strontium bromide (P4₂/mnm) by HSE06+BSE → n at 589 nm including e–h interaction 1.886
zinc-blende AlP (F-43m), -1% biaxial strain in the (110) plane by HSE06+BSE → n at 589 nm including e–h interaction 3.103 [expt.: unstrained AlP (zincblende, F-43m): refractive index = 3 (298 K)]
Sn₂F₃Br (Cmcm) by HSE06+BSE → n at 589 nm including e–h interaction 2.383
Ge₂N₂O (Cmc2₁) by HSE06+BSE → n at 589 nm including e–h interaction 2.081 [expt.: Ge2N2O (phase not stated): refractive index = 1.8 (film, GeO2 layer nitrided by long ammonia anneal)]
YAlN₂ (P3m1) by HSE06+BSE → n at 589 nm including e–h interaction 2.580
ZnSiO3 (R3c) by G0W0+BSE → n at 589 nm including e–h interaction 1.880 [expt.: ZnSiO3 (amorphous): refractive index = 1.65 (at 589 nm)]
KNaBa₂Br₆ (R3), -0.75% biaxial strain in the (0001) plane by G0W0+BSE → n at 589 nm including e–h interaction 1.741
SrGaH5 (F-43m), on the lattice of BaGaH5 by HSE06+BSE → n at 589 nm including e–h interaction 2.385
LiScSn2O6 (R3) by HSE06+BSE → n at 589 nm including e–h interaction 2.053
TlZnF₃ (Pm3̄m) by HSE06+BSE → n at 589 nm including e–h interaction 2.031
MgLa₂SnO₆ (R3̄) by HSE06+BSE → n at 589 nm including e–h interaction 2.104
chalcopyrite BeSiN2 (I-42d), at 10 GPa by HSE06+BSE → n at 589 nm including e–h interaction 2.152